Computed values

With r2SCAN+U, we obtain for CuNi2O3 in C2/m a density of 6.74 g/cm³.
With GGA-PBE, we obtain for KBiS2 in Fd-3m a total magnetic moment per atom of 0.0 Bohr magnetons per atom.
With r2SCAN+U, we obtain for Ni₂BaF₆ in P4/mmm an average volume per atom of 15 Å^3/atom.
Calculations on Mn₄CaO₅ in R3̄m with r2SCAN+U yield a largest site-resolved magnetic moment of 4.28 Bohr magnetons, a net magnetization of 0.00 T and an energy gain of the FM state over the most stable alternative spin configuration of -54 meV per magnetic atom.
Calculations on hexagonal Mn₃Ge with r²SCAN yield a density of 7.21 g/cm³, an E_hull (compound itself excluded from the hull) of 31 meV atom⁻¹, an atomization energy per atom of 3.51 eV atom⁻¹ and an electronic density of states at the Fermi level N(EF) of 0.59 per eV per atom.
With r2SCAN+rVV10, we obtain for PaRbSe₃ in Pm3̄m a density of 5.61 g/cm³, an E_hull (compound itself excluded from the hull) of -17 meV atom⁻¹ and an atomization energy per atom of 4.74 eV atom⁻¹.
With r2SCAN+rVV10, we obtain for CdLuCsTe₃ in Cmcm a formation energy per atom of -1.2 eV atom⁻¹.
With r²SCAN, we obtain for BeNi₆W in P4/mmm an average volume per atom of 11 Å^3/atom.